First-principles data

According to r2SCAN meta-GGA, GaN (gallium(III) nitride) (P6₃mc) (wurtzite structure, in shear on (0001) along [2-1-10], other stresses relaxed) has a distance between the Ga-N neighbours that the load stretches most (at 0% shear strain) of 1.949 Å, a distance between the Ga-N neighbours that the load stretches most (at 1.4% shear strain) of 1.951 Å, a distance between the Ga-N neighbours that the load stretches most (at 3.5% shear strain) of 1.955 Å, a distance between the Ga-N neighbours that the load stretches most (at 7% shear strain) of 1.962 Å, a distance between the Ga-N neighbours that the load stretches most (at 10.5% shear strain) of 1.971 Å and a distance between the Ga-N neighbours that the load stretches most (at 14% shear strain) of 1.981 Å.